We ran r²SCAN+SOC on BaSrBiNbO6 (P222, #16) and found that its magnitude of the valence-band spin splitting is 0.00 meV, its valence-band linear Rashba/Dresselhaus spin-splitting coefficient is 0.12 eV Å, its spin splitting ΔCB is 65 meV and its conduction-band spin-splitting constant α is 0.61 eV Å.